First-principles data

crystal	case	method	remark	mean H-As ICOHP (added H bonded to 1 As) [eV]	mean H-As bond order ICOBI (added H bonded to 1 As)
initially bare GaAs(110) surface at HBr coverage of 6.7 nm⁻²	1.35 nm² surface cell	r²SCAN+rVV10	a rebuilt layer, which a real surface needn't reach; from a provisional projection	-6.17	0.94